Computed values

| compound | symmetry | functional | remark | result |
|---|---|---|---|---|
| Ga<sub>3</sub>As<sub>2</sub>Sb | P3m1 | DFT (PBEsol) | - | elastic stiffness c44 33.30 GPa |
| Al<sub>2</sub>NP | R3m | DFT (PBEsol) | - | elastic stiffness c44 48.33 GPa |
| In<sub>8</sub>P<sub>3</sub>NAs<sub>4</sub> | R3m | DFT (PBEsol) | doubtful | elastic stiffness c44 24.24 GPa; Poisson's ratio ν<sub>H</sub> in the Hill approximation 0.306; Vickers hardness (empirical model) 4.283 GPa; speed of sound (longitudinal, polycrystalline) 4.323 km/s; polycrystalline shear wave velocity 2.284 km/s; Θ<sub>D</sub> (elastic) 258.9 K |
| PbSiGeC | R3m | PET-OMAD-S (machine-learned potential) | - | elastic stiffness c44 28.55 GPa; Poisson's ratio ν<sub>H</sub> in the Hill approximation 0.284; speed of sound (longitudinal, polycrystalline) 4.410 km/s; polycrystalline shear wave velocity 2.424 km/s; Θ<sub>D</sub> (elastic) 297.9 K |